Within ωB97M-V//r2SCAN+rVV10, the reaction AlCl2* + F* → Al vacancy + AlFCl2(g) at a top Al atom (originally bonded to 5 F) on a-AlF3 (A = 1.39 nm² per surface cell) (remark: not checked against measurements; one site of one small amorphous model) is found to have a desorption energy of the etch product of 3.89 eV.

The reaction Al(C2H5)* + 2 F* → Al vacancy + AlF2(C2H5)(g) at a top Al atom (originally bonded to 3 O and 3 F) on fluorinated α-Al2O3(0001) with 15.3 F/nm² (A = 1.37 nm² per surface cell) was studied in ωB97M-V//r2SCAN+rVV10 (remark: not checked against measurements), where its desorption energy of the etch product equals 3.32 eV.

Within HSE06-D3(BJ)//r2SCAN+rVV10, the reaction Hf(OCH3)4* + 4 H* (on O) → Hf vacancy holding 4 H + Hf(OCH3)4(g) at a top Hf atom (originally bonded to 5 O) on bare a-HfO2 (A = 1.19 nm² per surface cell) (remark: not checked against measurements; a state may be metastable; one patch of a glass that a learned potential made) is found to have a desorption energy of the etch product of 3.45 eV.

The reaction La(SCH3)* + 2 F* → La vacancy + LaF2(SCH3)(g) at a top La atom (originally bonded to 9 F) on (0001) facet of LaF3 (A = 1.33 nm² per surface cell) was studied in HSE06-D3(BJ)//r2SCAN+rVV10 (remark: not checked against measurements), where its desorption energy of the etch product equals 6.32 eV.

Within rev-vdW-DF2//r2SCAN+rVV10, the reaction Hf(CH3)3* + F* → Hf vacancy + HfF(CH3)3(g) at a top Hf atom (originally bonded to 6 F) on amorphous HfF4 (1.39 nm² cell) (remark: not checked against measurements; one site of one small amorphous model) is found to have a desorption energy of the etch product of 1.84 eV.

Within HSE06-D3(BJ)//r2SCAN+rVV10, the reaction Zr(acac)4* → Zr vacancy + Zr(acac)4(g) at a top Zr atom (originally bonded to 6 F) on ZrF4(-111) in the β phase (A = 1.80 nm² per surface cell) (remark: not checked against measurements; a state may be metastable) is found to have a desorption energy of the etch product of 2.46 eV.